Within r2SCAN ΔSCF on r2SCAN+rVV10 geometries, a surface Ru atom (bonded to 9 Ru, and to Se of the adsorbate; 1.2 Å below the adsorbate-free surface's top heavy atom) beside intact adsorbed H2Se on Ru(0001) surface with a 1/4 ML p(2×2) oxygen adlayer in hcp hollow sites (adsorption density 0.99 nm⁻²) (remark: its lab check passed, but had no case like this; at best metastable, as a reacted form is lower) is found to have a Ru 3d5/2 BE (vs. EF, one-point calibration to experiment) of 279.63 eV, a Ru 3d5/2 core-level shift with respect to the substrate line of -0.37 eV, a Ru 3d5/2 BE shift from the substrate line (initial-state part only) of -0.39 eV and a final-state contribution to the Ru 3d5/2 core-level shift relative to the substrate peak of 0.02 eV.